Computed values

formula  method  remark  surface reaction energy ΔE, each adsorbate in its own cell [eV]
reaction AlCpI* → AlI* + (Cp)* on Al/Ni-terminated NiAl(110)  optB88-vdW//rev-vdW-DF2  this method puts whole depositions too far uphill  0.34
reaction NH₃* + I* → NH₂* + HI* on the Rh(111) surface  optB88-vdW//rev-vdW-DF2  not checked against measurements  2.12